Compound  System  Functional  Result
[Hf(C₂H₃NO₂)(OH)₄]2- (solvent: water)  distorted octahedral, singlet, ligand bound by 1 O on N and 1 carbonyl O; ligand, in any protonation state: acetohydroxamate  ωB97M-V/SMD//B3LYP-D4 with no outer waters  HOMO level -7.904 eV; ε_LUMO (orbital may be diffuse) 0.913 eV; solvation free energy (continuum model) -870.3 kJ/mol; magnitude of the dipole moment with the center of mass as origin 6.49 D
Zr(C₂H₅O₂)(OH)(H₂O)₅²⁺ (aq)  distorted capped octahedral, singlet, ligand bound by 1 alcohol O, protonated at alcohol O; ligand, in any protonation state: ethylene glycol  ωB97M-V/SMD//B3LYP-D4 with no outer waters  HOMO level -10.599 eV; ε_LUMO (orbital may be diffuse) 0.409 eV; solvation free energy (continuum model) -889.5 kJ/mol; magnitude of the dipole moment with the center of mass as origin 10.14 D
Cr(NH₃)(H₂O)₅²⁺ (aq)  octahedron, 2S+1 = 5  ωB97M-V/SMD//B3LYP-D4 with no outer waters  HOMO level -8.032 eV; ε_LUMO (orbital may be diffuse) 0.316 eV; solvation free energy (continuum model) -863.4 kJ/mol; magnitude of the dipole moment with the center of mass as origin 3.48 D
[Sc(C₃H₂O₄)(OH)(H₂O)₄] species in an aqueous medium  pentagonal bipyramidal, singlet, ligand bound by 2 carboxyl O; ligand, in any protonation state: malonate  ωB97M-V/SMD//B3LYP-D4 with no outer waters  HOMO level -9.856 eV; ε_LUMO (orbital may be diffuse) 0.493 eV; solvation free energy (continuum model) -315.2 kJ/mol; net dipole moment 26.60 D
V(NO₃)(H₂O)₅²⁺ (aq)  capped trigonal prismatic, triplet, ligand bound by 2 O; ligand, in any protonation state: nitrate  ωB97M-V/SMD//B3LYP-D4 with no outer waters  HOMO level -10.959 eV; ε_LUMO (orbital may be diffuse) -0.616 eV; solvation free energy (continuum model) -992.4 kJ/mol; magnitude of the dipole moment with the center of mass as origin 19.82 D
[Co(C₈H₄O₄)(H₂O)₅] species in an aqueous medium  octahedral, quartet, ligand bound by 1 carboxyl O; ligand, in any protonation state: phthalate  ωB97M-V/SMD//B3LYP-D4 with no outer waters  HOMO level -9.102 eV; ε_LUMO (orbital may be diffuse) 0.582 eV; solvation free energy (continuum model) -231.0 kJ/mol; net dipole moment 17.79 D
aqueous [Pb(C6H4O2)(OH)]⁻  distorted trigonal pyramidal, singlet, ligand bound by 2 phenolic O; ligand, in any protonation state: catecholate  ωB97M-V/SMD//B3LYP-D4 with no outer waters  HOMO level -7.113 eV; ε_LUMO (orbital may be diffuse) 0.999 eV; solvation free energy (continuum model) -273.2 kJ/mol; magnitude of the dipole moment with the center of mass as origin 8.14 D
[Cu(NH₂OH)₃]⁺(aq)  trigonal planar, singlet, ligand bound by 3 amine N, protonated at O on N ×3; ligand, in any protonation state: hydroxylamine  ωB97M-V/SMD//B3LYP-D4 with no outer waters  HOMO level -8.826 eV; ε_LUMO (orbital may be diffuse) 0.749 eV; solvation free energy (continuum model) -282.3 kJ/mol; magnitude of the dipole moment with the center of mass as origin 3.23 D
[NbO(C₃H₂O₄)(C₃H₃O₄)(H₂O)₂] species in an aqueous medium  distorted pentagonal bipyramidal, singlet, ligand bound by 4 carboxyl O, protonated at carboxyl O; ligand, in any protonation state: malonate  ωB97M-V/SMD//B3LYP-D4 with no outer waters  HOMO level -10.385 eV; ε_LUMO (orbital may be diffuse) 0.438 eV; solvation free energy (continuum model) -204.5 kJ/mol; net dipole moment 20.80 D
aqueous-phase [WO₂(H₂PO₄)₂(OH)(H₂O)]−  distorted octahedral, singlet, ligand bound by 2 phosphoryl O, protonated at phosphoryl O ×4; ligand, in any protonation state: phosphate  ωB97M-V/SMD//B3LYP-D4 with no outer waters  HOMO level -10.688 eV; ε_LUMO (orbital may be diffuse) 0.584 eV; solvation free energy (continuum model) -306.6 kJ/mol; magnitude of the dipole moment with the center of mass as origin 6.92 D
aqueous [ReO2(C6H6O7)(OH)(H2O)]  distorted octahedral, singlet, ligand bound by 1 alcohol O and 1 carboxyl O, protonated at carboxyl O ×2; ligand, in any protonation state: citrate  ωB97M-V/SMD//B3LYP-D4 with no outer waters  HOMO level -10.458 eV; ε_LUMO (orbital may be diffuse) -1.065 eV; solvation free energy (continuum model) -147.0 kJ/mol; net dipole moment 9.70 D
aqueous-phase [Ge(C₃H₄O₃)(OH)₃]−  trigonal bipyramidal, singlet, ligand bound by 1 alcohol O and 1 carboxyl O; ligand, in any protonation state: L-lactate  ωB97M-V/SMD//B3LYP-D4 with no outer waters  HOMO level -9.898 eV; ε_LUMO (orbital may be diffuse) 0.762 eV; solvation free energy (continuum model) -268.3 kJ/mol; magnitude of the dipole moment with the center of mass as origin 5.09 D